DFT results

Compound  Symmetry  Functional  V/N [A^3/atom]
Ce$_{2}$YCd$_{9}$  Immm  PET-OMat-S (machine-learned potential)  24.3
Y2AgSe  Cmcm  PET-OMat-S (machine-learned potential)  24.7
LaCuRuGe2  F222  PBEsol  18.0
AuAsO3  C2/m  PBEsol  12.9
Ca$_{5}$As$_{4}$P$_{4}$  C2/m  LDA  22.6
ordered Zr$_{2.5}$Ti$_{0.5}$GaC  Amm2  HSE06  17.1
ordered In$_{0.1}$Ga$_{0.1}$Al$_{0.8}$N  P4/m  MS0  8.8
ZrVMoGe$_{2}$  Pmc2$_{1}$  HSE06  16.0